{"compound": "dinickel silicide", "space_group": "Pnma", "system": "Mo interstitial migration, axes b < a < c", "method": "RPBE on r²SCAN geometries", "remark": "not checked against measurements; the whole cell distorts, so it may depend on the cell's size", "migration energy along [010] [eV]": 1.86, "E_m (3D) [eV]": 2.16, "formation energy of the highest transition state for Mo migration, referenced to bulk Mo [eV]": 5.23}
{"compound": "zirconium carbide", "space_group": "Fm-3m", "system": "Os diffusing by the vacancy mechanism, on Zr's site, paired with a vacancy of Zr", "method": "optB86b-vdW on r²SCAN geometries", "remark": "not checked against measurements; a lower path may be missing; activation energies built on it missed their lab check", "E_m (3D) [eV]": 5.36, "peak energy of the highest impurity–vacancy exchange step, measured from the most strongly bound impurity–vacancy pair [eV]": 4.81}
{"compound": "nickel monosilicide", "space_group": "Pnma", "system": "Cd diffusing by the vacancy mechanism, on Si's site, paired with a vacancy of Si, axes b < a < c", "method": "PBEsol on r²SCAN geometries", "remark": "not checked against measurements; an upper bound; activation energies built on it missed their lab check", "migration energy along [010] [eV]": 1.56, "upper bound on the migration barrier for three-dimensional diffusion [eV]": 1.90, "peak energy of the highest impurity–vacancy exchange step, measured from the most strongly bound impurity–vacancy pair [eV]": 0.33}
{"compound": "niobium carbide", "space_group": "Fm-3m", "system": "Ti interstitial migration", "method": "HSE06 on r²SCAN geometries", "remark": "not checked against measurements; a hybrid on so coarse a k-mesh is unreliable in a metal", "E_m (3D) [eV]": 0.84}
{"compound": "tungsten", "space_group": "Pm-3n", "system": "Ge diffusing by the vacancy mechanism, on W's site, paired with a vacancy of W", "method": "optB86b-vdW on r²SCAN geometries", "remark": "not checked against measurements", "E_m (3D) [eV]": 2.68, "peak energy of the highest impurity–vacancy exchange step, measured from the most strongly bound impurity–vacancy pair [eV]": 1.36, "solute–vacancy binding energy (positive = attractive) [eV]": 0.43}
{"compound": "niobium", "space_group": "Im-3m", "system": "Sb diffusing by the vacancy mechanism, on Nb's site, paired with a vacancy of Nb", "method": "RPBE on r²SCAN geometries", "remark": "not checked against measurements", "E_m (3D) [eV]": 0.77, "peak energy of the highest impurity–vacancy exchange step, measured from the most strongly bound impurity–vacancy pair [eV]": 0.59, "solute–vacancy binding energy (positive = attractive) [eV]": 0.41}
{"compound": "ScAl", "space_group": "Pm-3m", "system": "Ir migration by the vacancy mechanism, on Sc's site, paired with a vacancy of Sc", "method": "DFT-r2SCAN", "remark": "not checked against measurements; activation energies built on it missed their lab check", "E_m (3D) [eV]": 1.39, "peak energy of the highest impurity–vacancy exchange step, measured from the most strongly bound impurity–vacancy pair [eV]": 1.39}
{"compound": "trimolybdenum silicide", "space_group": "Pm-3n", "system": "K diffusing by the vacancy mechanism, on Mo's site, paired with a vacancy of Mo", "method": "optB86b-vdW on r²SCAN geometries", "remark": "not checked against measurements; activation energies built on it missed their lab check", "migration energy along [010] [eV]": 4.08, "upper bound on the migration barrier for three-dimensional diffusion [eV]": 4.53, "peak energy of the highest impurity–vacancy exchange step, measured from the most strongly bound impurity–vacancy pair [eV]": 4.08}
{"compound": "quartz-type germanium dioxide", "system": "Pt interstitial migration, path: the lowest for long-range travel along one line, charge 0", "method": "DFT-PBEsol", "remark": "not checked against measurements", "E_mig [eV]": 0.72}
{"compound": "zinc-blende GaP", "space_group": "F-43m", "system": "Ca migration by the interstitial mechanism, path: the lowest for long-range travel, charge +2", "method": "DFT-PBEsol", "remark": "not checked against measurements", "E_mig [eV]": 1.49, "pressure derivative of the migration barrier, dE_m/dP [Å³]": 6.0, "∂E_m/∂ε_biax in the (001) plane, tensile strain positive [meV/%]": -35, "min. dE_m/dε over orientations (uniaxial stress ∥ [110], tensile ε > 0) [meV/%]": -69, "(∂E_m/∂ε)_max over orientations, uniaxial stress along [110], tension positive [meV/%]": 35}
{"compound": "divanadium nitride", "space_group": "P-31m", "system": "Mg interstitial migration", "method": "PBEsol on r²SCAN geometries", "remark": "not checked against measurements", "E_m (3D) [eV]": 0.88, "formation energy of the highest transition state for Mg migration, referenced to bulk Mg [eV]": 7.69, "energy cost of the true interstitial over the most stable form, where it replaces a host atom on its site [eV]": 0.20, "direct interstitial hopping barrier (no intermediate substitutional configuration) [eV]": 0.68}
{"compound": "diffusion of the pair of substitutional Mo and a vacancy on Ni sites in bulk CsCl-type NiAl", "method": "DFT-r2SCAN", "remark": "not checked against measurements", "E_mig [eV]": 2.76}
{"compound": "titanium monosilicide", "space_group": "Pnma", "system": "Ni diffusing by the vacancy mechanism, on Si's site, paired with a vacancy of Si, axes b < c < a", "method": "optB86b-vdW on r²SCAN geometries", "remark": "not checked against measurements; an upper bound; activation energies built on it missed their lab check", "migration energy along [010] [eV]": 2.67, "upper bound on the migration barrier for three-dimensional diffusion [eV]": 2.75, "peak energy of the highest impurity–vacancy exchange step, measured from the most strongly bound impurity–vacancy pair [eV]": 1.14}
{"compound": "RhAl", "space_group": "Pm-3m", "system": "Ir migration by the vacancy mechanism, starting from Ir on Al's site and a vacancy of Al, whose lowest pair has Ir moved to Rh's site", "method": "PBEsol on r²SCAN geometries", "remark": "not checked against measurements; an upper bound; activation energies built on it missed their lab check", "E_m (3D) [eV]": 2.26, "peak energy of the highest impurity–vacancy exchange step, measured from the most strongly bound impurity–vacancy pair [eV]": 1.84}
{"compound": "tantalum carbide", "space_group": "Fm-3m", "system": "Na diffusing by the vacancy mechanism, on Ta's site, paired with a vacancy of Ta", "method": "PBEsol on r²SCAN geometries", "remark": "not checked against measurements; activation energies built on it missed their lab check", "E_m (3D) [eV]": 5.51, "peak energy of the highest impurity–vacancy exchange step, measured from the most strongly bound impurity–vacancy pair [eV]": 3.21}
{"compound": "zincblende indium phosphide", "space_group": "F-43m", "system": "Ta interstitial migration, path: the lowest for long-range travel, charge +4", "method": "DFT-PBEsol", "E_mig [eV]": 1.98}
{"compound": "VN", "space_group": "P-6m2", "system": "Si migration by the vacancy mechanism, on V's site, paired with a vacancy of V", "method": "DFT-r2SCAN", "remark": "not checked against measurements; a structure wasn't relaxed in its final electronic state; activation energies built on it missed their lab check", "activation energy for migration within the (001) plane [eV]": 2.77, "upper bound on the migration barrier for three-dimensional diffusion [eV]": 3.35, "peak energy of the highest impurity–vacancy exchange step, measured from the most strongly bound impurity–vacancy pair [eV]": 0.87}
{"compound": "niobium nitride", "space_group": "P-6m2", "system": "Ti interstitial migration", "method": "DFT-r2SCAN", "remark": "not checked against measurements; a lower path may be missing", "migration energy along [001] [eV]": 1.55, "upper bound on the migration barrier for three-dimensional diffusion [eV]": 1.70, "formation energy of the highest transition state for Ti migration, referenced to bulk Ti [eV]": 11.17}
{"compound": "osmium", "space_group": "P63/mmc", "system": "Ti diffusing by the vacancy mechanism, on Os's site, paired with a vacancy of Os", "method": "RPBE on r²SCAN geometries", "remark": "not checked against measurements", "activation energy for migration within the (001) plane [eV]": 2.96, "upper bound on the migration barrier for three-dimensional diffusion [eV]": 3.06, "peak energy of the highest impurity–vacancy exchange step, measured from the most strongly bound impurity–vacancy pair [eV]": 1.42, "solute–vacancy binding energy (positive = attractive) [eV]": 0.08}
{"compound": "molybdenum phosphide", "space_group": "P-6m2", "system": "Pd diffusing by the vacancy mechanism, on P's site, paired with a vacancy of P", "method": "RPBE on r²SCAN geometries", "remark": "not checked against measurements; activation energies built on it missed their lab check", "activation energy for migration within the (001) plane [eV]": 1.61, "upper bound on the migration barrier for three-dimensional diffusion [eV]": 3.60, "peak energy of the highest impurity–vacancy exchange step, measured from the most strongly bound impurity–vacancy pair [eV]": 1.18}
{"compound": "ZrN", "space_group": "Fm-3m", "system": "V migration by the interstitial mechanism", "method": "optB86b-vdW on r²SCAN geometries", "remark": "not checked against measurements", "E_m (3D) [eV]": 0.71, "formation energy of the highest transition state for V migration, referenced to bulk V [eV]": 8.32}
{"compound": "Au", "space_group": "Fm-3m", "system": "Fe migration by the vacancy mechanism, on Au's site, paired with a vacancy of Au", "method": "PBEsol on r²SCAN geometries", "remark": "not checked against measurements", "E_m (3D) [eV]": 0.95, "peak energy of the highest impurity–vacancy exchange step, measured from the most strongly bound impurity–vacancy pair [eV]": 0.95, "solute–vacancy binding energy (positive = attractive) [eV]": 0.01}
{"compound": "cubic boron arsenide", "space_group": "F-43m", "system": "vacancy-assisted diffusion of substitutional Ge on B sites, path: the lowest for long-range travel, charge -2", "method": "DFT-HSE06", "remark": "not checked against measurements", "E_mig [eV]": 3.91, "pressure derivative of the migration barrier, dE_m/dP [Å³]": 2.4, "rate of change of the diffusion barrier with equibiaxial tensile strain in the (001) plane, lowest value over orientations [meV/%]": -111, "biaxial strain sensitivity of the activation energy for migration, (001) plane, tension positive, signed maximum over orientations [meV/%]": 69, "min. dE_m/dε over orientations (uniaxial stress ∥ [110], tensile ε > 0) [meV/%]": -62, "(∂E_m/∂ε)_max over orientations, uniaxial stress along [110], tension positive [meV/%]": 55}
{"compound": "zirconium disilicide", "space_group": "Cmcm", "system": "In diffusing by the vacancy mechanism, on Si's site, paired with a vacancy of Si, axes c < a < b", "method": "DFT-r2SCAN", "remark": "not checked against measurements; activation energies built on it missed their lab check", "activation energy for migration within the (010) plane [eV]": 1.15, "upper bound on the migration barrier for three-dimensional diffusion [eV]": 2.46, "peak energy of the highest impurity–vacancy exchange step, measured from the most strongly bound impurity–vacancy pair [eV]": 0.60}
{"compound": "3C-silicon carbide", "space_group": "F-43m", "system": "K interstitial migration, path: the lowest for long-range travel, charge +1", "method": "DFT-PBEsol", "remark": "a change of spin could lower the barrier; not checked against measurements", "E_mig [eV]": 1.39, "pressure derivative of the migration barrier, dE_m/dP [Å³]": 3.1, "rate of change of the diffusion barrier with equibiaxial tensile strain in the (001) plane, lowest value over orientations [meV/%]": -67, "biaxial strain sensitivity of the activation energy for migration, (001) plane, tension positive, signed maximum over orientations [meV/%]": -34, "min. dE_m/dε over orientations (uniaxial stress ∥ [110], tensile ε > 0) [meV/%]": -97, "(∂E_m/∂ε)_max over orientations, uniaxial stress along [110], tension positive [meV/%]": 61}
{"compound": "diffusion of the pair of substitutional Ag and a vacancy on Al sites along the coincidence interface of Al3Sc(111) with O-terminated α-quartz SiO2(0001)", "system": "matched at 3:4 surface cells, rotated by 30°, SiO2 strained by 1.7% and 1.7%", "method": "DFT-r2SCAN", "remark": "this method missed its lab check; an idealized interface; a lower structure may exist", "migration barrier along [10-1] [eV]": 2.06, "migration barrier along [-12-1] [eV]": 2.06, "migration barrier along the easiest direction, referenced to bulk [eV]": 0.95, "migration barrier in the easiest direction minus the bulk's, plus the segregation energy [eV]": -0.88}
{"compound": "tantalum hemicarbide", "space_group": "P-3m1", "system": "Ge interstitial migration", "method": "PBEsol on r²SCAN geometries", "remark": "not checked against measurements", "activation energy for migration within the (001) plane [eV]": 3.56, "upper bound on the migration barrier for three-dimensional diffusion [eV]": 4.57, "formation energy of the highest transition state for Ge migration, referenced to bulk Ge [eV]": 7.91, "energy cost of the true interstitial over the most stable form, where it replaces a host atom on its site [eV]": 0.26, "direct interstitial hopping barrier (no intermediate substitutional configuration) [eV]": 3.30}
{"compound": "rhodium silicide", "space_group": "Pnma", "system": "Pt diffusing by the vacancy mechanism, on Si's site, paired with a vacancy of Si, axes b < a < c", "method": "optB86b-vdW on r²SCAN geometries", "remark": "not checked against measurements; an upper bound; activation energies built on it missed their lab check", "migration energy along [010] [eV]": 0.62, "upper bound on the migration barrier for three-dimensional diffusion [eV]": 1.85, "peak energy of the highest impurity–vacancy exchange step, measured from the most strongly bound impurity–vacancy pair [eV]": 0.02}
{"compound": "HfC", "space_group": "Fm-3m", "system": "Ag migration by the vacancy mechanism, on C's site, paired with a vacancy of C", "method": "DFT-r2SCAN", "remark": "not checked against measurements; activation energies built on it missed their lab check", "E_m (3D) [eV]": 3.92, "peak energy of the highest impurity–vacancy exchange step, measured from the most strongly bound impurity–vacancy pair [eV]": 2.20}
{"compound": "ruthenium monosilicide", "space_group": "Pm-3m", "system": "Mo interstitial migration", "method": "PBEsol on r²SCAN geometries", "remark": "not checked against measurements; a lower path may be missing", "E_m (3D) [eV]": 1.27, "formation energy of the highest transition state for Mo migration, referenced to bulk Mo [eV]": 9.06, "direct interstitial hopping barrier (no intermediate substitutional configuration) [eV]": 0.44}
{"compound": "diffusion of the pair of substitutional Cu and a vacancy on N sites along the Σ13 (510)[001] symmetric tilt grain boundary in rock-salt TiN", "method": "DFT-r2SCAN", "remark": "not checked against measurements", "migration barrier along [001] [eV]": 2.70}
{"compound": "diffusion of the pair of substitutional P and a vacancy on Al sites along the Σ5 (310)[001] symmetric tilt grain boundary in CsCl-type IrAl", "method": "DFT-PBEsol", "remark": "not checked against measurements", "migration barrier along [001] [eV]": 1.59}